DFT results

Task: estimate the r2SCAN-L result for Ti₂Co₄Al₃ (space group #164).
Answer: net spin moment 0.40 μB per atom